Within r2SCAN+rVV10, one Kr atom in amorphous phase of ZrSiO₄ (at one cell's lowest site, centred 2.41 Å from the nearest atom of the undisturbed glass, closest contact Kr to O 2.69 Å, at rest) (remark: a learned potential made the glass) is found to have a Bader charge of Kr of 0.01 e, a largest displacement of an atom of the glass of 0.28 Å and a strain energy of the glass of 0.32 eV.
Within r2SCAN+rVV10, an F atom (bonded to C; one of 3 alike) of intact adsorbed CF3COOH on fluorinated (1̄11) facet of m-HfO₂ (θ_F = 18.3 nm⁻²) (coverage 0.76 per nm²) (remark: the surface is metastable, as it has a lower form; a bond of the surface opens) is found to have a bond length F-C of 1.34 Å and a height above the adsorbate-free surface's top heavy atom of 3.3 Å.
Within DFT-r2SCAN, antisite silicon on the hafnium sublattice paired with a phosphorus atom occupying a silicon lattice site (Si_Hf–P_Si) in HfSiO₄ (I4₁/amd, #141) (charge -1) (remark: such values missed their lab check) is found to have an initial-state O 1s binding-energy shift from the perfect crystal (one atom 0.8 Å from the defect's centre) of -0.40 eV, an initial-state O 1s binding-energy shift from the perfect crystal (one atom 2.4 Å from the defect's centre) of -0.97 eV, an initial-state O 1s binding-energy shift from the perfect crystal (one atom 2.6 Å from the defect's centre) of -1.29 eV, an initial-state O 1s binding-energy shift from the perfect crystal (one atom 2.8 Å from the defect's centre, the 3rd highest in value of 3 sorts there) of -0.90 eV, an initial-state O 1s binding-energy shift from the perfect crystal (one atom 2.8 Å from the defect's centre, the 2nd highest in value of 3 sorts there) of -0.22 eV and an initial-state O 1s binding-energy shift from the perfect crystal (one atom 2.8 Å from the defect's centre, the highest in value of 3 sorts there) of 0.60 eV.
the Si–Si bond-breaking reaction between OH⁻ and Si(OH)₃-Si(SiH₃)₂GeH₃, a cluster model for SiGe, in water (3 further explicit waters, etchant at 1 mol/L, associative path) was studied in ωB97M-V/C-PCM//B3LYP-D4 (remark: this method missed its lab check; in ωB97M-V/SMD it lies below a neighboring minimum, so is no barrier from that side), where its Gibbs energy of the second transition state relative to the separated reactants (Si-Si breaks, 25 °C) equals -6.3 kJ/mol.
Within DFT-r2SCAN, an O atom (bonded to 2 In and 1 Ga; 2.48 Å from the defect) at an O vacancy holding two H (charge +2; as one H on metal and a hydroxyl; the missing O was bonded to 4 In; nearest metals In at 2.1 Å, In at 2.2 Å, In at 2.5 Å, In at 2.6 Å and Ga at 3.6 Å) in amorphous In-Ga oxide (In:Ga = 2:1) (remark: not checked against measurements; a learned potential made the glass; without the cell's charged background, about 0.2 eV higher per unit of positive charge; with the core hole its sign may differ) is found to have an initial-state O 1s binding-energy shift (relative to its element's mean in the defect-free film) of -0.17 eV and an initial-state O 1s binding-energy shift (relative to the same atom without the defect) of 0.09 eV.
The reaction B-O + CH3OH → B-OCH3 + H-O of one molecule with one B-O bond in BPSG (Si₂₈B₆P₄O₇₅ model, Si:B:P = 14:3:2) (at one 1.36 Å bond picked as typical, with the attacked B bonded to 3 O, and the leaving O to 1 B and 1 Si at an angle of 139° to the bond) was studied in r2SCAN+rVV10 (remark: this method missed its lab check on reaction energies; the glass is a bond-switching model), where its free energy of reaction (each gas at 1 bar, 25 °C) equals 0.51 eV, its free energy of reaction (each gas at 1 bar, 400 °C) equals 1.23 eV and its free energy of reaction (each gas at 1 bar, 900 °C) equals 2.15 eV.
Within DD-PBE0 on HSE06 geometries, Sc on Hf's site next to interstitial H in HfZrO4 (Pc) (polar orthorhombic phase, Hf and Zr in alternate (001) planes, charge +1, spin 1/2, about C1 symmetry, nucleus: Zr with 7 O at 2.02 to 2.28 Å, 2.28 Å from the atom with the most spin) (remark: the isotropic part is numerically unsure by about 3 MHz; the isotropic part lacks core polarization) is found to have an isotropic ⁹¹Zr hyperfine coupling a of 7.38 MHz.
Within DD-RSH-CAM, interstitial aluminum (Alᵢ) in 2H-WSe₂ (remark: a lower state may be missing; a further charge may be stable; this method missed its lab check) is found to have a highest stable charge of 2 e.
the aqueous cleavage of the Ge-Ge bond of Ge(OH)₃-GeH₃ (a cluster model of germanium) by HF with H₃O⁺ (3 further explicit waters, etchant at 1 mol/L, its parts already together, associative path) was studied in ωB97M-V/SMD//B3LYP-D4 (remark: this method missed its lab check), where its Gibbs energy of the reactant complex relative to the separated reactants (25 °C) equals 16.1 kJ/mol, its Gibbs energy of the first transition state relative to the separated reactants (Ge-F forms and 2 H transfers, 25 °C) equals 35.1 kJ/mol, its Gibbs energy of the first intermediate relative to the separated reactants (adduct, 25 °C) equals 9.6 kJ/mol, its Gibbs energy of the second transition state relative to the separated reactants (Ge-Ge breaks and 2 H transfers, 25 °C) equals 175.8 kJ/mol, its Gibbs energy of the second intermediate relative to the separated reactants (with the bond broken and a new group on the center, 25 °C) equals 175.3 kJ/mol and its Gibbs energy of the product complex relative to the separated reactants (25 °C) equals 14.0 kJ/mol.
SiH₃SiH₂ on Ru/Si-terminated CsCl-type RuSi(110) precovered with 14.4 F atoms per square nanometre (0.97 nm² cell) was studied in optB88-vdW//rev-vdW-DF2 (remark: the same calculation in rev-vdW-DF2 missed its lab check on clean surfaces; the surface itself rearranges; the layer rearranges into a lower form than its reference; an adsorbed state may be short-lived; the search may have missed a lower arrangement of the layer; may include a further rebuilding of the surface; the layer is metastable), where its formation energy (against SiH4(g) and H2(g)) equals 0.40 eV.
Within LAK on r2SCAN geometries, As-site-doped GaAs (F-43m) with 6.9×10²⁰ Cl atoms per cm³ (3.12% of that sublattice) (periodic array of neutral dopants, at the undoped r2SCAN lattice, site symmetry mm2, no spin-orbit coupling) (remark: not checked against measurements; other states lie between the host-like edges) is found to have a calculated change in the band gap on doping (between the host-like band edges) of 0.075 eV.
an O vacancy with added 2 H near the interface of amorphous SiO2 on β-Ga2O3(-201) (1.0 Å into the β-Ga2O3 from interface 1) was studied in TASK (remark: one site in one model; one charge is only metastable; the passivant doesn't stay bonded at the defect; includes a wider rearrangement of the stack; its depth differs with its charge; the same calculation in HSE06 missed its lab check), where its transition level above valence band of β-Ga2O3 (+3/+2) equals -0.03 eV.
A Cl atom (bonded to Hf, and to Zn of the surface) of intact adsorbed HfCl4 on fluorinated wurtzite ZnO(101̄0) with 11.9 F per nm² (coverage 0.75 per nm²) was studied in HSE06 ΔSCF on r2SCAN+rVV10 geometries (remark: its lab check passed, but had no case like this; the surface is metastable, as it has a lower form; at best metastable, as a reacted form is lower; a bond of the surface opens), where its core-level Cl 2p3/2 binding energy (from the vacuum level of the adsorbate-free surface, calibrated to one measured line) equals 205.96 eV.
Within LAK on r2SCAN geometries, an O atom (bonded to 1 In and 2 Ga; 3.05 Å from the defect) at an O vacancy holding one H (charge +1; as H on metal; the missing O was bonded to 2 In and 1 Ga; nearest metals Ga at 1.9 Å, In at 2.7 Å, Ga at 3.0 Å, Ga at 3.2 Å and In at 3.2 Å) in amorphous In-Ga-O with In:Ga = 1:2 (remark: such values missed their lab check; a learned potential made the glass) is found to have a quadrupole coupling C_Q of ¹⁷O of 3.73 MHz.
Within ωB97X-D3(BJ), gaseous Mn(iPr-amd)2⁻ (septet, anion of: bis(N,N'-diisopropylacetamidinato)manganese) (remark: the ion is at best metastable) is found to have a shortest Mn-N distance (center to ligand) of 2.150 Å, a longest Mn-N distance (center to ligand) of 2.454 Å, a smallest N-Mn-N angle of 58 degrees and a largest N-Mn-N angle of 144 degrees.
AlH(CH₃)₂* → Al(CH₃)₂* + H* on Al/Ni-terminated NiAl(110) with 7.5 preadsorbed CH₃ per nm² (0.94 nm² cell) was studied in harmonic transition-state theory on r2SCAN+rVV10//rev-vdW-DF2 (remark: the same calculation in rev-vdW-DF2 missed its lab check on clean surfaces' barriers; the layer rearranges into a higher form than its reference, and a lower one may exist; an adsorbed state may be short-lived; the layer rearranges into a lower form than its reference; the layer has a lower arrangement that the search missed; counts from the reactant's rearranged layer; the top may be too high, as its layer is in a higher form than the reactant's), where its log10 of the backward rate constant in s⁻¹ (300 °C, per site at unit coverages) equals 10.2.